DFT results

| Compound | Case | Theory | Remark | Infrared intensity I<sub>⊥</sub> (per cell, field perpendicular to the surface plane) [km/mol] |
|---|---|---|---|---|
| amorphous SiO2 with 2.1 OSiMe3 and 2.1 OH per nm² | band of the antisymmetric Si-O stretch of O bonded to two Si (the 2nd highest in wavenumber of 3 such; one mode per cell), 1.5 nm² cell | rev-vdW-DF2 | not checked against measurements; one small patch, and a learned potential made the glass | 200 |
| bare silicon (001) surface with a 2×1 reconstruction | band of the Si-Si stretch of Si bonded to three Cl and Si (mixed with the symmetric Si-Cl stretch of Cl bonded to Si; one mode per cell) at the reacting site after the step SiHCl3(g) → SiCl3* + H* (at the two atoms of one dimer (bare Si and bare Si)), 2.4 nm² supercell | r2SCAN+rVV10 | not checked against measurements; this method's intensities are noisy on Si and Ge, and weak ones by twofold or more; the product may have lower forms | 10 |